{"compound": "bond scission in SiH3SiHSiH3* to give SiH3SiH* and SiH3* on NiSi(010) with a mixed Ni–Si termination (axis convention b < a < c)", "method": "harmonic transition-state theory on RPBE//rev-vdW-DF2", "remark": "the surface itself rearranges; an adsorbate has partly split", "lg(k_fwd/s⁻¹) at 200 °C": 10.6, "lg(k_fwd/s⁻¹) at 300 °C": 11.1, "lg(k_fwd/s⁻¹) at 400 °C": 11.4}
{"compound": "beta-Si3N4", "system": "interstitial H adjacent to a Mg substitutional on Si, total magnetic moment 1 μB for q = 0 and 0 μB for q = -1, metastable configuration at q = -1", "method": "HISS", "remark": "this method missed its lab check", "(0/−) defect level above the top of the valence band [eV]": 1.33, "(0/−) defect level below the bottom of the conduction band [eV]": 5.29}
{"compound": "Si3Ge in the P-4m2 structure with 1.56% substitution of Ge by Sb (1.9×10²⁰ cm⁻³)", "system": "neutral dopants arranged periodically in an ordered alloy, fixed undoped r2SCAN cell, without spin-orbit interaction", "method": "LAK on r²SCAN geometries", "remark": "not checked against measurements", "Fermi level relative to the conduction band minimum in the rigid-band model of the undoped host with the same number of electrons [eV]": 0.202, "rigid-band density of states at the Fermi level of the undoped host at the same electron concentration [per eV per cm³]": 2.4e+21}
{"compound": "amorphous In-Ga-Zn oxide (In:Ga:Zn = 3:2:1)", "system": "O atom (bonded to 3 In and 1 Zn at 1.98 to 2.30 Å), defect-free, quenched sample 8", "method": "r2SCAN", "remark": "such values missed their lab check; a learned potential made the glass", "¹⁷O quadrupolar coupling constant C_Q [MHz]": -1.11, "quadrupolar asymmetry parameter ηQ": 0.65}
{"compound": "tetragonal (P42/nmc) ZrO2 with La on 6.25% of the cation sites and Cl on 3.12% of the anion sites", "system": "stress-free, one quasi-random Zr30La2O62Cl2 cell", "method": "r²SCAN+rVV10", "remark": "this method missed its lab check; the tetragonal cell is distorted, and is tetragonal only on average", "mean strain-clamped static permittivity, electronic plus ionic": 32.4, "smallest principal component of the clamped static dielectric tensor": 23.3, "median principal value of the static relative permittivity tensor, constant strain": 31.4, "greatest principal value of the static relative permittivity tensor at zero strain change": 42.3}
{"compound": "cubic MgO", "space_group": "Fm-3m", "system": "Re substitutional on Mg, net magnetization 3 μB (q = +2), 2 μB (q = +1)", "method": "HISS", "remark": "such values missed their lab check", "Franck–Condon energy EFC in final charge state +2, from the ground-state geometry of initial charge state +1 [eV]": 1.29, "Huang–Rhys factor on the q = +2 potential energy surface, starting from the q = +1 structure": 15, "effective phonon energy ħΩ in charge state +2, along the +2/+1 configuration coordinate [meV]": 81, "Franck–Condon energy EFC in final charge state +1, from the ground-state geometry of initial charge state +2 [eV]": 1.28, "Huang–Rhys factor on the q = +1 potential energy surface, starting from the q = +2 structure": 16, "effective phonon energy ħΩ in charge state +1, along the +2/+1 configuration coordinate [meV]": 79}
{"compound": "cubic (B1) AlN with 8.33% cation-site Si and 8.33% anion-site C substitution", "system": "stress-free, Al44Si4C4N44 SQS supercell, one configuration", "method": "HSE06 on r²SCAN+rVV10 geometries", "remark": "not checked against measurements", "ΔEv relative to wurtzite (anion alignment) [eV]": 0.53, "conduction band minimum relative to that of the wurtzite phase, anion-aligned [eV]": 0.06}
{"compound": "α-Al2O3", "space_group": "R-3c", "system": "Cu on Al's site, net spin 2 μB at charge 0 and 1 μB at charge -1", "method": "HSE06", "(0/−) defect level above the top of the valence band [eV]": 2.57, "(0/−) defect level below the bottom of the conduction band [eV]": 5.54}